{"formula": "Eu4In3Mg", "sg": "R-3m, rhombohedral", "xc": "PET-OMat-S (machine-learned potential)", "bulk modulus [GPa]": 31}